| formula | space group | system | method | remark | result |
|---|---|---|---|---|---|
| monoclinic zirconium(IV) oxide | - | $\mathrm{Cl_{O}}$, charge 0, spin 1/2, on the O site with 3 Zr at a mean 2.09 Å, about C1 symmetry, nucleus: Zr with 7 O at 2.06 to 2.30 Å, 5.58 Å from the atom with the most spin | hybrid DFT (HSE06) | not checked against measurements | ⁹¹Zr quadrupole coupling constant C$_{Q}$ -25.8 MHz; η$_{EFG}$ 0.31 |
| zircon (ZrSiO$_{4}$) | - | $\mathrm{V_{Si}}$, charge -3, spin 1/2, about Cs symmetry, nucleus: Zr with 8 O at 1.98 to 2.41 Å, 2.15 Å from the atom with the most spin | r2SCAN on HSE06 geometries | this charge is never the stable one | ⁹¹Zr quadrupole coupling constant C$_{Q}$ 16.1 MHz; local spin population from Voronoi analysis -0.007 electrons |
| monoclinic hafnium zirconate | Pc | nearest-neighbor $\mathrm{H_{i}}$–$\mathrm{F_{O}}$ pair, polar orthorhombic phase, Hf and Zr in alternate (001) planes, charge +1, spin 1/2, on the O site with 1 Hf and 2 Zr at a mean 2.11 Å, about C1 symmetry, nucleus: Zr with 7 O at 2.07 to 2.21 Å, 3.34 Å from the atom with the most spin | DD-PBE0 on HSE06 geometries | not checked against measurements; this charge is never the stable one | ⁹¹Zr quadrupole coupling constant C$_{Q}$ 14.7 MHz |